DFT results

lone Al adatom on a suspended 1H-MoS2 sheet, one layer thick, strained 2% in biaxial tension, with two nearest S vacancies on opposite surfaces, at its adsorption site
functional: r²SCAN+rVV10
remark: this method missed its lab check
atom–sheet distance, measured from the sheet's mid-plane: 2.79 Å

hydroxylated m-ZrO2(-111) surface (4.5 bridging OH/nm²), reaction C4H9S* + H2 → BuSH + H* at a full inhibitor layer of butanethiol (bound by BuSH + OH* → C4H9S* + H2O; 3.0 per nm²), 1.33 nm² surface unit cell, gas-phase pressure of 10 Pa
functional: transition-state theory on r²SCAN+rVV10
remark: this method missed its lab check on layers' densities and losses; the reference surface relaxed to a lower form; the surface rearranged as it relaxed
Arrhenius activation energy for desorption of the gaseous product at 250 °C: 1.07 eV
log10 of the pre-exponential factor for product desorption in s⁻¹ at 250 °C: 17.6
250 °C desorption rate constant of the gaseous product, as log10(k/s⁻¹): 7.3

gaseous 1-methylcyclopentadiene (MeCpH), C atom (bonded to H and 2 C; C-C 1.35 to 1.46 Å; the lower in binding energy of 2 such), isolated molecular species
functional: HSE06 ΔSCF on r²SCAN+rVV10 geometries
C 1s binding energy (referenced to the vacuum level, calibrated to one measured line): 289.96 eV
C 1s binding energy shift relative to C bonded to 4 H in gas-phase CH4: -0.88 eV

hydroxylated α-Al2O3(0001) with 15.3 bridging OH/nm², reaction (O)2AlCl* + H2O → (O)2Al(OH)* + HCl (co-reactant's ligand exchange; following O-H* + AlCl3 → O-AlCl2* + HCl and then O-H* + O-AlCl2* → (O)2AlCl* + HCl; the grafted Al is bonded to two O and one OH of the surface), surface supercell of 1.37 nm²
functional: RPBE//r²SCAN+rVV10
remark: not checked against measurements
energy of adsorption before reaction, with negative values for bound states: -0.27 eV
reaction energy ΔE, separated reactants → separated products: 0.51 eV
pre-desorption reaction energy, from separated reactants to adsorbed products: 0.18 eV
product desorption energy: 0.33 eV

atomic N adsorbed on fluorinated bixbyite In2O3(111), with 3.4 bridging F per nm², at an adsorbate coverage of 0.56 per square nanometre
functional: r²SCAN+rVV10
remark: the gap nearly closes, so it's sensitive to the cell and method; a bond of the surface opens
net atoms-in-molecules (Bader) charge on the adsorbate: -0.18 e
vacuum level shift upon adsorption: -0.25 eV
absolute Hirshfeld spin moment of the adsorbate: 0.95 Bohr magnetons

wurtzite Ga0.75Sc0.25N with Al on 50% of the cation sites, stress-free, one quasi-random Al24Sc12Ga12N48 cell
functional: r²SCAN+rVV10
remark: not checked against measurements
kt^2: 12.5 %

HfO2 on Si(001) with a nitrided SiO2 interfacial layer, O atom (bonded to 2 Si at 1.66 Å with an angle of 138°; 1.7 Å from the defect's centre; 0.1 Å into the Si from the Si/SiO2 interface at the channel's lower face) at a Si dangling bond (backed by two Si and one O) (charge 0; spin moment 1 μB; 0.4 Å into the Si from the Si/SiO2 interface at the channel's lower face) in a stack
functional: r²SCAN ΔSCF on HSE06 geometries
remark: atoms' shifts narrowly missed their lab check; one small model of the interface; the mean of any spin-split line
ΔEB(O 1s) relative to the same atom in the defect-free system: -0.08 eV

gas-phase dissociative electron attachment e⁻ + MoCl(NCMe) → Mo(NCMe)⁻ + Cl, NCMe: acetonitrile
functional: B2GP-PLYP-D3(BJ)//ωB97X-D3(BJ)
remark: not checked against measurements; a ground state's spin is unsure
reaction threshold energy from thermochemistry at 0 K: 3.98 eV

parallel-oriented MoS2 bilayer during a lateral shift of its top layer from AbA BcB to AbA CaC stacking, stacking written from the bottom layer up, anion sites capitalized
functional: rev-vdW-DF2
remark: not checked against measurements; sensitive to the choice of valence shells
formation energy of a shear domain wall within the FK model: 0.960 eV/nm
γDW (tensile, Frenkel-Kontorova): 1.551 eV/nm
tensile domain-wall width w from the Frenkel-Kontorova (FK) model: 6.19 nm

am-InGaZnO4, O atom (bonded to 2 In and 2 Ga; to 1 In and 2 Ga without the defect; 3.23 Å from the defect) at an O vacancy (charge 0; the missing O was bonded to 1 In, 1 Ga and 2 Zn; nearest metals In at 1.7 Å, Ga at 1.7 Å, Zn at 2.4 Å, Zn at 2.8 Å and In at 3.6 Å)
functional: LAK on r²SCAN geometries
remark: such values missed their lab check; a learned potential made the glass
¹⁷O quadrupole coupling constant (C_Q): 3.68 MHz

clean (0001) surface of ruthenium, reaction Hf(OtBu)4 → C16H35HfO4* + H* (by C-H scission; Hf(OtBu)4 = tetrakis(tert-butoxo)hafnium) at a full inhibitor layer of ethanol (bound by EtOH → C2H5O* + ½ H2; 5.7 per nm²), less one molecule per cell,, supercell area of 1.57 nm²
functional: r²SCAN+rVV10
remark: not checked against measurements; the inhibitors move aside, over an unknown barrier
reaction energy with the products still adsorbed, referenced to the separated reactants: -0.49 eV

Si4O5N2 in non-crystalline form, one NO molecule, bottleneck of one simulation cell, ring of 6 Si + 1 N + 5 O, centred 1.97 Å from the closest atom of the pristine glass, closest contact N···O 2.33 Å
functional: rev-vdW-DF2 on r²SCAN+rVV10 geometries
remark: not checked against measurements; a learned potential made the glass; the search can miss sites where the gas takes an electron or reacts
Ea for permeation (highest transition state on the easiest route through the glass vs. the free gas): 1.31 eV
diffusion barrier (highest point on the lowest-barrier path through the glass, relative to the lowest-energy site): 1.62 eV

the Σ33 (225)[1-10] symmetric tilt grain boundary in fcc Ir
functional: PBEsol+SOC + Landauer transport
remark: the same calculation in r2SCAN missed its lab check
area-normalized resistance: 0.624 fΩ m²
mean electron reflection probability: 54.6 %
Landauer conductance per unit area: 0.8755 ×10¹⁵ S/m²

gaseous NbO(OMe)2, name: dimethoxooxoniobium
functional: binary-encounter-Bethe (BEB) theory on Hartree-Fock orbitals with an ωB97M-V threshold
remark: not checked against measurements; Hartree-Fock's electronic state may differ from DFT's
total ionization cross section at an incident electron energy of 8 eV: 0.0597 Å²
total ionization cross section at an incident electron energy of 10 eV: 0.296 Å²
total ionization cross section at an incident electron energy of 12 eV: 0.508 Å²
total ionization cross section at an incident electron energy of 15 eV: 1.60 Å²
total ionization cross section at an incident electron energy of 20 eV: 4.17 Å²
total ionization cross section at an incident electron energy of 30 eV: 8.45 Å²

gaseous CoCl, name: cobalt monochloride
functional: ωB97M-V//ωB97X-D3(BJ)
spin multiplicity of the ground state: 3

gas-phase dissociative ionization e⁻ + Rh(CO)(PMe3) → Rh(PMe3)⁺ + CO + 2 e⁻
functional: PBE0-D3(BJ)//ωB97X-D3(BJ)
remark: not checked against measurements
reaction threshold energy from thermochemistry at 0 K: 7.90 eV

O_i in a-In-Ga-Zn-O (In:Ga:Zn = 5:1:6), at a site where it rests at charge 0 as a peroxide ion, with O bonded to Ga at 1.88 Å, In at 2.37 Å, and O bonded to Zn at 2.01 Å, Zn at 2.12 Å, In at 2.36 Å, Fermi level at the conduction band minimum, against ½O2
functional: r²SCAN
remark: a learned potential made the glass; not checked against measurements, and a related check on crystals missed; one site in one model
E_f (q = 0): 1.13 eV

vacancy-compensated antipolar Pbca-HfO2 (6.25 cation% La, 6.25 cation% Sc, 3.12% of O sites vacant), 0 GPa, Hf28La2Sc2O62 quasirandom supercell, single configuration
functional: r²SCAN+rVV10
effective coordination number of La: 6.2
mean bond length of lanthanum atoms: 2.395 Å
effective coordination number of Hf: 6.6
mean bond length of hafnium atoms: 2.126 Å
effective coordination number of Sc: 6.8
mean bond length of scandium atoms: 2.161 Å

tetragonal Pd2CaP2 (space group I4/mmm)
functional: r²SCAN+SOC + Boltzmann transport
remark: the same calculation in r2SCAN missed its lab check
phonon-limited electrical resistivity along a at 673 K: 74.6 uOhm cm
phonon-limited electrical resistivity along c at 673 K: 28.9 uOhm cm
direction-averaged phonon-limited resistivity at 673 K: 48.8 uOhm cm

fluorinated monoclinic HfO2(-111), with 18.3 F per nm², surface Hf atom (bonded to 3 O and 3 F, and to Cl of the adsorbate; 2.2 Å below the adsorbate-free surface's top heavy atom) beside intact adsorbed SiMe3Cl, coverage 0.76 per nm²
functional: HSE06 ΔSCF on r²SCAN+rVV10 geometries
remark: its lab check passed, but had no case like this; the surface is metastable, as it has a lower form; its calibration, in a metal, may not carry over; a bond of the surface opens; less sure for a transition metal in a compound
Hf 4f7/2 XPS binding energy referred to the vacuum level of the surface before adsorption and calibrated to a single measured peak: 24.79 eV

2H-molybdenum diselenide (space group P63/mmc), silicon dopant on a selenium site
functional: DD-RSH-CAM
(0/1-) thermodynamic transition level above the valence band edge: 0.65 eV
(0/1-) thermodynamic transition level below the conduction band edge: 0.73 eV

gaseous SiH2(NHtBu)⁺, singlet, cation of: (tert-butylamido)dihydridosilicon
functional: ωB97X-D3(BJ)
ZPE correction: 4.274 eV

a-InGaO (In:Ga = 1:1), O atom (of a hydroxyl; neighbours Ga at 1.95 Å (which has 5 O), In at 2.09 Å (6 O), In at 2.49 Å (6 O); H at 0.971 Å; 0.97 Å from the defect) at interstitial H (charge +1; as a hydroxyl; nearest metals Ga at 2.5 Å, Ga at 2.6 Å, In at 2.7 Å, In at 3.0 Å and In at 3.0 Å), 1 eV smearing, energy calibration from the experimental ZnO peak position
functional: r²SCAN with a full core hole
remark: such values missed their lab check; a learned potential made the glass
O K-edge absorption threshold (taken at a cross-section of 0.25 Mb): 534.03 eV
center of mass of the O K-edge XAS spectrum between 528 and 548 eV: 539.78 eV
O K-edge XAS peak position (1st of 3 peaks): 536.6 eV
energy position of oxygen K-edge XANES peak 2 of 3: 541.0 eV
position of the 3rd of 3 oxygen K-edge X-ray absorption peaks: 543.5 eV

gas-phase dissociation Zr(CH2tBu)Cl3⁺ (rearranged) → Zr(CH2tBu)Cl2⁺ (rearranged) + Cl
functional: ωB97M-V//ωB97X-D3(BJ)
remark: not checked against measurements
dissociation energy at 0 K: 2.68 eV

Si-Si cleavage reaction between F⁻(aq) and the SiH(OH)2-SiH3 cluster model of silicon, 3 extra explicit H2O, [etchant] = 1 M, associative pathway
functional: LC-ωPBE-D3(BJ)/SMD//B3LYP-D4
remark: this method missed its lab check
ΔG‡(25 °C, largest rise from reactants or any earlier minimum): 68.0 kJ mol⁻¹
common logarithm of the transition-state theory (TST) rate per bond per second in 1 molar etchant at 25 °C: 0.9

Cu substituting for Al at the Σ5 (210)[001] symmetric tilt grain boundary in L12 Al3Sc, solute coverage 0.89 atoms/nm²
functional: r²SCAN
remark: not checked against measurements
segregation energy from the same sort of site in bulk Al3Sc (negative if bound) at the most stable site: -0.63 eV

amorphous In-Ga-Zn oxide (In:Ga:Zn = 5:1:3), In atom (bonded to 6 O; 2.73 Å from the defect) at interstitial H (charge -1; as a hydroxyl; nearest metals Zn at 2.4 Å, In at 2.6 Å, In at 2.7 Å, In at 2.7 Å and In at 2.8 Å)
functional: r²SCAN
remark: not checked against measurements; a learned potential made the glass; it may ionize in a larger cell; metals trap two of the electrons, and in HSE06 such forms are almost never as stable as charge +1; without the cell's charged background, about 0.2 eV higher per unit of positive charge; with the core hole its sign may differ
In 1s binding energy shift without final-state effects, relative to the In average in the defect-free film: 0.14 eV
initial-state In 1s core-level shift (CLS) from the same atom's binding energy in the pristine structure: 0.23 eV

otherwise H-covered Si(110), reaction SiH2Cl2(g) → SiH2Cl* + Cl* (dissociative adsorption; SiH2Cl goes to the Ge atom and Cl to the Si atom) at two bonded surface atoms (bare Si and bare Ge), 1.25 nm² cell
functional: transition-state theory on RPBE//r²SCAN+rVV10
remark: r2SCAN+rVV10 missed its lab check on barriers
common logarithm of the barrier-crossing frequency per free site, in s⁻¹, from the gas at 1 Torr and 400 °C: -3.8
common logarithm of the barrier-crossing frequency per free site, in s⁻¹, from the gas at 1 Torr and 600 °C: -2.7
common logarithm of the barrier-crossing frequency per free site, in s⁻¹, from the gas at 1 Torr and 800 °C: -1.9
common logarithm of the barrier-crossing frequency per free site, in s⁻¹, from the gas at 1 Torr and 1000 °C: -1.4

β-silicon nitride, iridium dopant on a silicon site, spin magnetic moments of 0 and 1 μB in charge states +1 and 0, respectively
functional: DD-r²SCAN
remark: such values missed their lab check
free-to-bound emission linewidth at 0 K (electron capture in charge state +1): 0.53 eV
PL band width W(0 K) for hole capture by the 0 state: 0.51 eV

perovskite (SrTiO3)_8 containing 3 substitutional Ba at Sr positions, one quasi-random cell, stress-free, space group Cm, pseudocubic axes a ≤ b ≤ c, single domain at 0 K and fixed strain
functional: PBEsol
remark: the same calculation in r2SCAN+rVV10 missed its lab check; functionals disagree over twofold along one direction; the cell is polar, so this may be a frozen ferroelectric's response; omits the quantum motion that keeps real SrTiO3 non-polar
avg. static dielectric constant κ: 141
static dielectric constant along a: 156
total (electronic + ionic) dielectric constant along b: 133
static dielectric constant along c: 133

(20-21)[1-210] symmetric tilt grain boundary in AlB2-type TiB2
functional: LAK + Landauer transport
remark: the same calculation in r2SCAN missed its lab check on pure metals' clean boundaries
area-normalized resistance: 5.26 fΩ m²
mean electron reflection probability: 65.1 %
Landauer conductance per unit area: 0.1237 ×10¹⁵ S/m²

Si–O scission (cluster: Si(CH3)2(OH)-OH, model for: low-k SiCOH, etchant: aq. HF with H3O⁺), 3 additional explicit water molecules, 1 M preassociated etchant, direct pathway without adduct formation
functional: PBE0-D3(BJ)/SMD//B3LYP-D4
remark: this method missed its lab check
ΔG‡(25 °C, largest rise from reactants or any earlier minimum): 60.3 kJ mol⁻¹
log10(k_Eyring/s⁻¹) per bond at 25 °C with 1 mol/L pre-associated etchant: 2.2